DFT results

According to r2SCAN with HSE06 band edges, interstitial N in c-Zr3N4 (I-43d) (remark: further charges may be stable) has a ZPL of the conduction-band-to-defect transition (initial charge state 0) of 0.91 eV, a lattice reorganization energy λ (e⁻ capture, initial q = 0) of 0.47 eV, a mean phonon energy of the q → q − 1 electron-capture transition with q = 0 of 76 meV, a Huang–Rhys factor (lower bound) for electron capture in the 0 charge state of 6.2 and a classical barrier for nonradiative electron capture in the 0 charge state of 0.10 eV.